First-principles data

[TM] Fe6IrAl [C2/m]: density of electronic states g(E) within roughly 0.4 eV on either side of the Fermi level = 0.718 states/eV per atom, spin polarization near the Fermi level = -25.87 %, maximum site-projected spin moment = 2.631 Bohr magnetons
[HISS] Ta6VRu [I4/mmm]: density of electronic states g(E) within roughly 0.4 eV on either side of the Fermi level = 0.756 states/eV per atom
[LDA] FeSi2 [P4/mmm], Rh substituting for Si, 1 in 16: density of electronic states g(E) within roughly 0.4 eV on either side of the Fermi level = 0.435 states/eV per atom
[HSE06] RuRhAl₂ [Fm3̄m, cubic] (remark: doubtful): density of electronic states g(E) within roughly 0.4 eV on either side of the Fermi level = 0.244 states/eV per atom
[r²SCAN] Sc₅PtPd₂ [Fmmm, orthorhombic]: density of electronic states g(E) within roughly 0.4 eV on either side of the Fermi level = 1.031 states/eV per atom
[r²SCAN] Mg2Cd3AgCu2 [C222]: density of electronic states g(E) within roughly 0.4 eV on either side of the Fermi level = 0.250 states/eV per atom
[HSE06] Zr₂GaSb₃ [P4̄m2, tetragonal], Nb-on-Zr substitution, 1 in 8: density of electronic states g(E) within roughly 0.4 eV on either side of the Fermi level = 0.289 states/eV per atom
[r²SCAN] Pt₂AgTe₃ [P3̄m1, trigonal], neutral Te monovacancy, 36-atom cell (remark: doubtful: the average over energy may be far from the value at the Fermi level itself, and can even change the other way): density of electronic states g(E) within roughly 0.4 eV on either side of the Fermi level = 0.252 states/eV per atom
[r²SCAN] Zr₃TaSi₂ [Fmm2, orthorhombic], Nb-on-Ta substitution, 1 in 6: density of electronic states g(E) within roughly 0.4 eV on either side of the Fermi level = 0.430 states/eV per atom
[r²SCAN] NbFeSe₂ [P2₁/c, monoclinic]: density of electronic states g(E) within roughly 0.4 eV on either side of the Fermi level = 0.359 states/eV per atom, spin polarization near the Fermi level = -17.92 %, maximum site-projected spin moment = 2.570 Bohr magnetons
[HSE06] BaPd₂P₂ [Cmme, orthorhombic], Ni-on-Pd substitution (4-fold site), 1 in 12 (remark: doubtful: the cell isn't fully relaxed): density of electronic states g(E) within roughly 0.4 eV on either side of the Fermi level = 0.413 states/eV per atom
[HISS] PdNb2Te6 [C2/m]: density of electronic states g(E) within roughly 0.4 eV on either side of the Fermi level = 0.196 states/eV per atom
[PBEsol] Zr₃SiC [Cmcm, orthorhombic], As-on-Si substitution, 16.7% As: density of electronic states g(E) within roughly 0.4 eV on either side of the Fermi level = 0.607 states/eV per atom
[LDA] Y₂Zn₂In [P4/mbm, tetragonal], neutral antisite In on the Y sublattice, 30-atom cell: density of electronic states g(E) within roughly 0.4 eV on either side of the Fermi level = 0.712 states/eV per atom
[optB88-vdW] Ba₂Pd₃AgSb₄ [P4̄m2, tetragonal], neutral B interstitial defect, 30-atom cell: density of electronic states g(E) within roughly 0.4 eV on either side of the Fermi level = 0.370 states/eV per atom
[optB88-vdW] SrPdAu₄ [P6̄m2, hexagonal], neutral antisite Pd on the Au sublattice (8-fold site), 36-atom cell (remark: doubtful): density of electronic states g(E) within roughly 0.4 eV on either side of the Fermi level = 0.250 states/eV per atom